First-principles data

At the ωB97M-V/SMD//B3LYP-D4 level, the transition state in the aqueous cleavage of the Zr-O bond of ZrF3-OZr(OH)3 (a cluster model of ZrO2) by acid hydrolysis with H3O⁺ (3 further explicit waters, etchant at 1 mol/L, hydrolysis; at this point: Zr-O breaks) shows a Wiberg bond index of the Zr–O bond to the leaving group of 0.06, a partial charge on the central Zr from IAO population analysis of 1.96 e and an intrinsic atomic orbital (IAO) charge of the departing oxygen of -0.83 e.